DFT (LDA) gives Fe3Pt (P4/mmm) a magnetization M of 2.1 Bohr magnetons per atom. As measured, Fe3Pt (Cu3Au type, Pm-3m) has a saturation moment per atom of 2.24 μB (0 K, ordered state).
DFT-PBEsol predicts that Ba$_2$LaCoO$_6$ (Fm$\bar{3}$m, cubic) (under biaxial strain of +2% in the (001) plane) has a magnetization M of 0.2 Bohr magnetons per atom.
vdW-DF2 predicts that Fe$_2$Mo (P6$_3$/mmc, hexagonal) (under biaxial strain of -0.75% in the (11$\bar{2}$0) plane) (remark: doubtful) has a magnetization M of 0.4 Bohr magnetons per atom.
DFT (LDA) gives CrCo (Pm-3m) (remark: doubtful) a magnetization M of 1.4 Bohr magnetons per atom.
OFR2 gives Ti3Ru4Ni2Al3 (P-3m1) (P-3m1 order with 33% unlike pairs) a magnetization M of 0.1 Bohr magnetons per atom.
DFT (LDA) predicts that MnNi$_6$Cu (P4/mmm, tetragonal) has a magnetization M of 0.7 Bohr magnetons per atom.
vdW-DF2 predicts that Mn$_3$Co$_4$Pt$_3$ (P3m1, trigonal) (remark: doubtful: the run may have ended in a false, metastable or unconverged electronic or spin state) has a magnetization M of 1.0 Bohr magnetons per atom.
DFT-r2SCAN predicts that NpCu$_4$Al$_8$ (I4/mmm, tetragonal) (under biaxial strain of +3% in the (001) plane) has a magnetization M of 0.3 Bohr magnetons per atom.
LDA+U predicts that Cs$_2$NaCrF$_6$ (Fm$\bar{3}$m, cubic) has a magnetization M of 0.3 Bohr magnetons per atom.
DFT-r2SCAN gives Co6Pd5Ni (Immm) a magnetization M of 1.2 Bohr magnetons per atom.
mBEEF predicts that RbCaVI$_2$Cl$_4$ (C2, monoclinic) (ferromagnetically ordered) has a magnetization M of 0.2 Bohr magnetons per atom.
rev-vdW-DF2 gives H$_2$FeO$_2$ (C2/m, monoclinic) (lattice fixed to that of H$_2$MnO$_2$) a magnetization M of 0.0 Bohr magnetons per atom.
PBEsol+SOC predicts that TiMnIrPt (Pmmm, orthorhombic) has a magnetization M of 0.6 Bohr magnetons per atom.
DFT-PBEsol predicts that VMoF6 (R-3) has a magnetization M of 0.6 Bohr magnetons per atom.
DFT-r2SCAN predicts that MnFe3B4 (Cm) has a magnetization M of 1.0 Bohr magnetons per atom.
DFT-PBEsol gives LaCoPtSi$_2$ (P4/nmm, tetragonal) (ferromagnetically ordered) a magnetization M of 0.1 Bohr magnetons per atom.
revTPSS gives Cs$_2$LiCrH$_6$ (P$\bar{3}$m1, trigonal) (ferromagnetic (10$\bar{1}$0) sheets with alternating magnetization) a magnetization M of 0.0 Bohr magnetons per atom.
TASK predicts that PuRh$_2$Si$_2$ (I4/mmm, tetragonal) (under biaxial strain of +1% in the (100) plane) (remark: not the ground state) has a magnetization M of 1.2 Bohr magnetons per atom.
DFT-PBEsol gives Ta$_2$CrFeRu$_2$ (C2/m, monoclinic) (uniaxial strain ε = +1.5% along [100]) a magnetization M of 0.2 Bohr magnetons per atom.
DFT-PBEsol gives BiVO$_3$ (R3c, rhombohedral) a magnetization M of 0.4 Bohr magnetons per atom.
DFT (LDA) predicts that Ti$_3$Si$_5$C$_8$ (P3m1, trigonal) has a magnetization M of 0.0 Bohr magnetons per atom.
r2SCAN+rVV10 gives O'3-NaNiO$_2$ (under biaxial strain of +1.5% in the (001) plane) a magnetization M of 0.2 Bohr magnetons per atom.
MS-B86bl predicts that Mn$_3$Pt (P$\bar{4}$m2, tetragonal) (ε$_{biax}$ = +4.5% in the (100) plane, all other strains zero) has a magnetization M of 0.0 Bohr magnetons per atom.
DFT-PBEsol gives Fe$_2$Co$_3$Ga (C2/m, monoclinic) a magnetization M of 1.6 Bohr magnetons per atom.
HSE12 gives BaFePtP$_2$ (F222, orthorhombic) (uniaxially strained by -4.5% along [110], zero transverse strain) a magnetization M of 0.0 Bohr magnetons per atom.
DFT-PBEsol gives Y$_6$FeBi$_2$ (P$\bar{6}$2m, hexagonal) a magnetization M of 0.0 Bohr magnetons per atom.
DFT-HSE06 gives RaCrS2 (P4/nmm) (+3% biaxial strain in the (001) plane) a magnetization M of 1.0 Bohr magnetons per atom.
DFT-PBEsol predicts that TiCo$_6$Al$_6$ (Immm, orthorhombic) (ε$_{biax}$ = +2% in the (001) plane, all other strains zero) has a magnetization M of 0.3 Bohr magnetons per atom.
rev-vdW-DF2 predicts that VSnPtS6 (Cm) has a magnetization M of 0.1 Bohr magnetons per atom.
DFT-PBEsol predicts that FeCo$_2$Ir$_2$ZnGa$_2$ (P$\bar{4}$m2, tetragonal) has a magnetization M of 0.6 Bohr magnetons per atom.
vdW-DF-C09 predicts that MnCuZn$_6$ (Fm$\bar{3}$m, cubic) (remark: not the ground state) has a magnetization M of 0.3 Bohr magnetons per atom.
MS1 gives Fe$_3$Cu$_2$Co$_2$ (C2/m, monoclinic) a magnetization M of 1.6 Bohr magnetons per atom.